First-principles data

DD-RSH-CAM predicts that C₆H₄N₂Se (P2₁/c, monoclinic) (at 1.5 GPa) has a calculated energy band gap of 5.50 eV.